| crystal | symmetry | functional | remark | DOS near E_F (about ±0.2 eV) [states/eV per atom] | highest spin moment of any atom [Bohr magnetons] | largest absolute orbital contribution to an atom's magnetic moment [Bohr magnetons] |
|---|---|---|---|---|---|---|
| Ru5CrSi4 | P4/mmm, No. 123 | r2SCAN+SOC | not the ground state | 0.272 | 2.761 | 0.006 |